At the PBEsol level, Si5GeSn4 (R3m) shows a DOS within ~0.2 eV of EF of 0.030 states/eV per atom, a G_VRH of 38.56 GPa, a polycrystalline Young's modulus (Hill) of 96.28 GPa, an elastic modulus C11 of 120.6 GPa, an elastic modulus C12 of 39.48 GPa and an elastic modulus C13 of 30.51 GPa.
At the TASK level, Ag3 Pd1 (P6₃/mmc) shows a DOS within ~0.2 eV of EF of 0.245 states/eV per atom.
At the SCAN+rVV10 level, Mn2 Ru1 Ti2 (R-3m) (remark: doubtful) shows a DOS within ~0.2 eV of EF of 0.955 states/eV per atom, a DOS spin polarization near EF of -37.32 % and a maximum local spin moment of 3.325 μB.
At the BEEF-vdW level, Nb1 Sn2 (I4/mmm) shows a DOS within ~0.2 eV of EF of 0.400 states/eV per atom, an average band velocity magnitude at EF of 5.704 10⁵ m/s, a directionally averaged bare plasma frequency of 4.294 eV, an in-plane Drude plasma frequency of 4.622 eV, a free-carrier plasma energy in the c direction of 3.548 eV and a ρ × λ (directional average) of 17.21 10⁻¹⁶ Ω m².